reaction Ir(MeCp)(chd)* → Ir(cyclo[C(CH2)CHCHCHCH])(chd)* + H* on Ir(211) precovered with 7.7 O per nm², 1.82 nm² cell, chd: 1,3-cyclohexadiene by harmonic transition-state theory on optB88-vdW//rev-vdW-DF2 (remark: the same calculation in rev-vdW-DF2 missed its lab check on clean surfaces' barriers; an adsorbate's ring lies on the surface, and has nearly left its metal; an adsorbed state may be short-lived; may be too fast, as any rise to the separated fragments isn't counted) → log10 of the forward rate constant in s⁻¹ (200 °C) -0.4, log10 of the forward rate constant in s⁻¹ (300 °C) 1.9, log10 of the forward rate constant in s⁻¹ (400 °C) 3.5
aluminum nitride AlN, zinc-yttrium pair (ZnAl–YAl), charge 0, spin 1/2, about Cs symmetry, nucleus: Al with 4 N at 1.85 to 1.89 Å, 1.87 Å from the atom with the most spin, mean of 2 alike by HSE06 (remark: the isotropic part lacks core polarization) → principal ²⁷Al hyperfine value (smallest in size) -22.1 MHz, principal ²⁷Al hyperfine value (middle in size) -23.6 MHz, principal ²⁷Al hyperfine value (largest in size) -24.2 MHz
α-cristobalite SiO2(101) with 4.9 single silanols per nm², reaction OH* + NH3 → NH2* + H2O (surface group's replacement), 1.63 nm² cell by transition-state theory on HSE06-D3(BJ)//r2SCAN+rVV10 with a CCSD(T) cluster correction (remark: not checked against measurements; a higher saddle may lie on the way) → log10 of the rate constant of crossing the barrier in s⁻¹ (from the adsorbed state, 300 °C) -5.3, log10 of the rate constant of crossing the barrier in s⁻¹ (from the adsorbed state, 400 °C) -2.9
2H-WS₂ [P6₃/mmc, #194], hydrogen-molybdenum pair (Hᵢ–Mo_{W}), 2H polytype, at the measured lattice, charge 0, Cs symmetry, local vibrational mode: the highest of 4, mainly a stretch of S-H by HSE06 (remark: rough, as the stretch pulls hard on its neighbours) → harmonic wavenumber 2176 cm-1
Mo [Im3̄m, #229], brittle cleavage along a (100) sheet of Ca solutes occupying Mo lattice sites, Γ_Ca = 2.52 nm⁻² (1 per 4 primitive 2D cells), cell charge q = 0, cut between atomic planes spaced by 1.58 Å, post-cleavage state with Ca on the geometry-optimized surface by r2SCAN (remark: r2SCAN probably overstates the clean faces' magnetism) → Bader charge of Ca 1.27 e, shortest Ca-Mo distance 3.25 Å, height of Ca above the outermost host atom 0.99 Å
In-Ga-Zn oxide (amorphous, 2:1:3 metal atomic ratio), O atom (bonded to 3 In; 3.60 Å from the defect) at an O vacancy holding two H (charge +2; as one H on metal and a hydroxyl; the missing O was bonded to 1 Ga and 3 Zn; nearest metals Zn at 1.9 Å, Zn at 2.0 Å, Zn at 2.3 Å, Ga at 3.1 Å and Zn at 3.4 Å) by LAK on r2SCAN geometries (remark: such values missed their lab check; a learned potential made the glass) → quadrupole coupling C_Q of ¹⁷O 4.39 MHz
the aqueous cleavage of the Ge-Ge bond of Ge(GeH3)(OH)2-GeH3 (a cluster model of germanium) by HF2⁻, 4 further explicit waters, etchant at 1 mol/L, an alternative to the lowest path found, direct path with no adduct by PBE0-D3(BJ)/SMD//B3LYP-D4 (remark: this method missed its lab check; ωB97M-V's barriers for Ge and SiGe are far above those from measured etch rates) → Gibbs energy barrier at 25 °C (largest rise from the reactants or any minimum reached first) 113.0 kJ/mol
In-Zn-O in the amorphous phase (In:Zn at. ratio 1:1), O atom (bonded to 4 In at 2.18 to 2.25 Å), defect-free, melt-quenched sample 5 by HSE06 on r2SCAN geometries (remark: such values missed their lab check; a learned potential made the glass) → quadrupole coupling C_Q of ¹⁷O -2.56 MHz
S substituting for C, plus added H, near the SiO₂/4H-SiC(112̄0) interface, 2.2 Å from interface 1, 4H-SiC side by HSE06 (remark: one site in one model) → net spin moment (charge state -1) 0.00 μB
an antiparallel bilayer of CdI2-type ZnBr2 on SnS2 in AbC BaC stacking, sites lettered from the bottom, anions in capitals, strained to a common lattice by rev-vdW-DF2 (remark: not checked against measurements) → electrostatic potential step (vacuum above minus below) 116.2 mV, interlayer shear mode of rigid layers 15.6 cm-1, interlayer breathing mode of rigid layers 30.3 cm-1
reaction Ru(cymene)(tmm)* → Ru(cymene)* + tmm* on Ru(0001) precovered with 7.5 NH per nm², 1.59 nm² cell, cymene: p-cymene, tmm: trimethylenemethane by harmonic transition-state theory on rev-vdW-DF2 (remark: this method missed its lab check on clean surfaces' barriers; the layer has a lower arrangement that the search missed; the layer rearranges into a lower form than its reference; only an estimate, as no saddle converged; may be too fast, as any rise to the separated fragments isn't counted) → log10 of the forward rate constant in s⁻¹ (200 °C) -16.0, log10 of the forward rate constant in s⁻¹ (300 °C) -11.2, log10 of the forward rate constant in s⁻¹ (400 °C) -7.9, log10 of the reaction probability per collision from the gas (300 °C, if the layer doesn't block it) -21.5
monolayer graphene in vacuum, one impact of a neutral 50 eV Ar atom, θ = 0° from the surface normal, impact parameters b_1 = 1.10 Å and b_2 = 1.11 Å (both top-layer C), T_slab = 0 K, depth = 0 at the topmost host atom, negative above by r2SCAN molecular dynamics (remark: one trajectory, not a mean) → depth of the projectile (at 0.8 fs) -3.22 Å, depth of the projectile (at 5 fs) -2.57 Å, depth of the projectile (at 9.2 fs) -1.93 Å, depth of the projectile (at 13.5 fs) -1.32 Å, depth of the projectile (at 16.3 fs) -0.98 Å, depth of the projectile (at 19.4 fs) -0.67 Å
N on O's site near the interface of amorphous Al2O3 on amorphous InGaZnO4, 6.6 Å into the amorphous InGaZnO4 from interface 2, at a site bonded to 2 Ga + 1 In + 1 Zn by HSE06 (remark: one site in one model) → net spin moment (charge state +3) 2 μB, length of the N atom's shortest bond, to O (charge state +3) 1.218 Å, intrinsic atomic orbital (IAO) charge of the N atom (charge state +3) -0.29 e, largest Hirshfeld spin of one atom, on N (charge state +3) 0.85 μB
the gas-phase dissociative ionization e⁻ + Pt(CO)2(py) → Pt(CO)2 + pyridine⁺ + 2 e⁻, py: pyridine by r2SCAN-D4//ωB97X-D3(BJ) (remark: not checked against measurements) → thermochemical threshold energy at 0 K 9.60 eV
Ta (bcc) sigma-5 (310)[001] symmetric tilt boundary containing Cu, one impurity atom per 1.04 nm² by PBEsol (remark: only its sign in r2SCAN was checked against measurements; the cut leaves faces that lie above the crystal's plain ones) → Rice-Wang change in the work of separation per solute atom (negative if embrittling) (solute at its most stable site on either fracture surface) -0.41 eV
indium phosphide InP, nickel dopant on an indium site (NiIn), defect charge -1, spin moment 2 μ_B, phonon-electron scattering not included by r2SCAN + T-matrix and Boltzmann transport (remark: this method missed its lab check on dopants that give free carriers; the defect's scattering is probably a little low; leaves out scattering by the defect's spin or reorientation) → threshold defect concentration (lowering the lattice thermal conductivity at 300 K by 10%) 1.1e+18 cm⁻³, threshold defect concentration (lowering the lattice thermal conductivity at 300 K by 50%) 2.1e+19 cm⁻³
Ga-Zn-O in the amorphous phase (Ga:Zn at. ratio 5:1), O atom (bonded to 2 Ga and 1 Zn; 3.45 Å from the defect) at an O vacancy (charge +2; the missing O was bonded to 3 Ga; nearest metals Ga at 1.5 Å, Ga at 2.0 Å, Ga at 2.8 Å, Ga at 3.0 Å and Ga at 3.4 Å) by LAK on r2SCAN geometries (remark: such values missed their lab check; a learned potential made the glass) → quadrupole coupling C_Q of ¹⁷O 4.78 MHz
H₃O⁺-assisted cleavage of the Si–N bond by HF in water for the SiF₃-N(CH₃)SiH₃ cluster model of SiCN, explicit solvation by 3 extra waters, 1 molar etchant in preassociated form, associative channel by PBE0-D3(BJ)/SMD//B3LYP-D4 (remark: this method missed its lab check; no saddle was found, so a constrained structure stands in for it) → Gibbs energy of the third transition state relative to the separated reactants (Si-N breaks, 25 °C) 15.7 kJ/mol
Ca-Ta co-doped m-Hf₀.₅Zr₀.₅O₂ (P21/c), 3.12 cat% Ca and 6.25 cat% Ta, fully relaxed Zr₁₅Hf₁₄Ta₂CaO₆₄ supercell, one special quasi-random structure by PBEsol (remark: not checked against measurements) → mean optical permittivity 5.16
a single Bi adatom on Re(0001) by r2SCAN+rVV10 → distance to the nearest Re atom (at the easiest hop's saddle) 2.75 Å, height above the clean surface's outermost atom (at the easiest hop's saddle) 2.34 Å, Bader charge (at the easiest hop's saddle) 0.10 e, magnitude of its Hirshfeld spin moment (at the easiest hop's saddle) 0.00 μB
gaseous ZnMeCl, name: chloro(methyl)zinc by G0W0@ωB97X-D3(BJ)//ωB97X-D3(BJ) (remark: not checked against measurements) → binding energy of occupied level 2 (counted from the highest, with levels of like energy grouped) 11.4 eV, binding energy of occupied level 3 (counted from the highest, with levels of like energy grouped) 13.0 eV, binding energy of occupied level 4 (counted from the highest, with levels of like energy grouped) 14.3 eV, binding energy of occupied level 5 (counted from the highest, with levels of like energy grouped) 17.6 eV, binding energy of occupied level 6 (counted from the highest, with levels of like energy grouped) 17.8 eV, binding energy of occupied level 7 (counted from the highest, with levels of like energy grouped) 22.5 eV
cobalt silicide CoSi [P2₁3, #198], substrate-free layer, 0.62 nm thick, parallel to the (110) plane, 12 atomic planes, Si termination top and bottom (termination plane 0.58 Å above the next Co/Si plane), top face covered by 3.7 O/nm² in an ordered layer by RPBE on rescaled r2SCAN geometries (remark: functionals differ widely on its moments) → largest atomic magnetic moment 0.50 μB, lowest atomic magnetic moment (negative if opposed to the largest) -0.01 μB, net sum of the atomic magnetic moments (per 17-atom cell) 1.70 μB
vapor-phase ligand metathesis of PtCl₂(CO)₂ with GeH₄ giving PtHCl(CO)₂ and GeH₃Cl by transition-state theory with Eckart tunneling on CCSD(T)//ωB97X-D3(BJ) (remark: not checked against measurements; its basis overbinds saddles with such heavy atoms, so the barrier is probably too low) → log10 of the rate constant in cm³ molecule⁻¹ s⁻¹ (100 °C, high-pressure limit) -27.5, log10 of the rate constant in cm³ molecule⁻¹ s⁻¹ (200 °C, high-pressure limit) -24.5, log10 of the rate constant in cm³ molecule⁻¹ s⁻¹ (300 °C, high-pressure limit) -22.6, log10 of the rate constant in cm³ molecule⁻¹ s⁻¹ (400 °C, high-pressure limit) -21.2
Ti [P6₃/mmc, #194], Be solute by RPBE on r2SCAN geometries (remark: the same calculation in r2SCAN missed its lab check) → equilibrium activation energy of diffusion as an interstitial, from its most stable site 1.80 eV